Simulation summary

formula & space group & case & method & remark & result \\
\hline
Cu5Al4 & I4/mmm & palladium substituting for copper (next to 4 Al and 8 Cu), 1 in 15 & r2SCAN+rVV10 & - & substitution energy E_sub -1.28 eV \\
PtCu3 & Pm-3m & Fe substituting for Pt, 11.1% Fe & HISS & doubtful: the cells may be in different spin or electronic states, so their differences needn't come from the stated change & density of states N(E) averaged over approximately E_F ± 0.4 eV 0.199 states/eV per atom; degree of spin polarisation around E_F -4.94 %; net spin magnetic moment per cell 4.013 μB; largest single-site spin moment (m_max) 3.632 μB \\
Ta3Mo & P4/nmm & neutral tantalum monovacancy (next to 4 Mo and 10 Ta), 32-atom cell, Ta-rich & optB88-vdW & doubtful: it includes the strain energy of another functional's geometry & ΔE_f 3.76 eV \\
Fe6CoPt2Ni & P4mm & - & OFR2 & - & density of states N(E) averaged over approximately E_F ± 0.4 eV 0.763 states/eV per atom; degree of spin polarisation around E_F -44.68 %; largest single-site spin moment (m_max) 3.001 μB \\
BaRh2In & R-3m & (11-20) slab, 4.6 Å film & vdW-DF-C09 & - & density of states N(E) averaged over approximately E_F ± 0.2 eV 1.078 states/eV per atom \\
Rh2Pt5 & C2/m & - & PET-OMat-S (machine-learned potential) & - & G_Hill 69.42 GPa; E_Hill 189.6 GPa; Poisson's ratio ν_H in the Hill approximation 0.366; polycrystalline P-wave velocity 4.211 km/s; isotropic aggregate V_S 1.938 km/s; Debye characteristic temperature from elastic data 262.6 K \\
TiNb & P4/mmm & (110) surface, 12.1 Å film & SOGGA & - & work function φ 4.73 eV \\
Sr2Ga2Ge & C2/m & (010) surface, 8.4 Å film & r2SCAN & - & nearest-neighbor distance averaged over all atoms 2.819 Å; geometric slab thickness excluding atomic radii 7.023 Å; separation of the closest pair of atoms 2.480 Å \\
MgLaNi2Ga2 & P-3m1 & (11-20) slab, 6.3 Å film & r2SCAN & - & work function φ 3.89 eV \\
Ba2SrAg & Pnma & (010) slab, 5.5 Å film & r2SCAN+rVV10 & - & γ_surf 0.44 J/m2 \\
VPt3Te8 & P-3m1 & - & HSE06+D3(BJ) & - & largest single-site spin moment (m_max) 2.088 μB \\
Zr2CoGa3 & P6_3/mmc & - & EV93 & - & density of states N(E) averaged over approximately E_F ± 0.4 eV 0.946 states/eV per atom \\